Formula & Case & Functional & Remark & Result \\
\hline
gas-phase reaction MoOF4 + Si(OH)(CH3)(OSiH3)2 → Mo(OSi(CH3)(OSiH3)2)(OH)F4 & second reactant: a molecular model of a silanol beside a methyl; surface modeled: a low-k organosilicate & ωB97X-D3(BJ) & - & partial charge on the product's molybdenum atom (Hirshfeld scheme) 1.10 e \\
amorphous Si3N4 with 4.3 NH2 and 4.3 NH per nm² & reaction C5H9O2* + H* → tBuCOOH at a full inhibitor layer of pivalic acid (bound by tBuCOOH + NH2* → C5H9O2* + NH3; 3.4 per nm²), 1.16 nm² cell & r²SCAN+rVV10 & this method missed its lab check on layers' densities and losses; a higher saddle may lie on the way; its edge-sharing tetrahedra may be unusually reactive; one patch of a glass that a learned potential made; the slab has a lower form & ΔE‡ 3.13 eV \\
neutral Ca atom interacting with a neutral Cd atom in vacuum & lowest electronic state found, relative to the separate atoms & scalar-relativistic CCSD(T) & not checked against measurements & pair interaction energy at an interatomic distance of 2.2 Å 3.333 eV; pair interaction energy at an interatomic distance of 2.4 Å 1.920 eV; pair interaction energy at an interatomic distance of 2.6 Å 1.071 eV; pair interaction energy at an interatomic distance of 2.8 Å 0.568 eV; pair interaction energy at an interatomic distance of 3 Å 0.278 eV; pair interaction energy at an interatomic distance of 3.25 Å 0.090 eV \\
gaseous ReI2 & name: rhenium diiodide & ωB97M-V//ωB97X-D3(BJ) & not checked against measurements; probably a little low, as the bonds to iodine come out too short & E(neutral) − E(anion) with both at the neutral equilibrium geometry 2.55 eV; first VDE of the corresponding monoanion 2.57 eV \\
In-Zn-O in the amorphous phase (In:Zn at. ratio 1:5) & Zn atom (bonded to 4 O at 1.94 to 2.12 Å), defect-free, quenched sample 1 & r²SCAN with semicore states & such values missed their lab check; a learned potential made the glass & ⁶⁷Zn quadrupole coupling constant (C_Q) 39.6 MHz \\
self-trapped holes (a peroxide at charge +2) in amorphous In-Ga-Zn oxide (In:Ga:Zn = 2:1:1) & on atoms within a few Å of an O site at the top of the valence band, originally bonded to Zn at 1.90 Å, Ga at 1.97 Å, In at 2.05 Å & DFT-r2SCAN & a learned potential made the glass; not checked against measurements, and a related check on crystals missed; a single hole may be bound too weakly; one site in one model; the holes would rather be in the valence band & effective U of the defect 0.03 eV \\
perovskite CaTiO3 with 1 Al for Ti and 1 Nb for Ti in 8 formula units & lowest arrangement found, stress-free, space group P-1, pseudocubic axes a ≤ b ≤ c & DFT (LDA) & not checked against measurements & a 3.760 Å; b-axis length 3.768 Å; c 3.772 Å; volume per f.u. 53.44 Å3; average cation–anion–cation bond angle between linked octahedra 153.6 °; maximum lattice angle deviation from 90° 1.0 ° \\
the gas-phase dissociative electron attachment e⁻ + MnMe2 → MnMe + CH3⁻ & - & CCSD(T)//ωB97X-D3(BJ) & not checked against measurements; a ground state's spin is unsure & thermochemical threshold E$_{th}$(0 K) 2.71 eV \\